First-principles data

orthorhombic HfTi₅In₆ (Immm, no. 71) by r²SCAN → formation energy per atom -0.3 eV per atom
Sr11P10 (Immm) by r2SCAN+rVV10 → formation energy per atom -1.2 eV per atom
trigonal La₃PSe₂ (P3̄m1, no. 164) by r2SCAN+rVV10 → formation energy per atom -2.2 eV per atom
monoclinic Y₂CuAuSn₂ (Pm, no. 6) by r²SCAN → formation energy per atom -0.8 eV per atom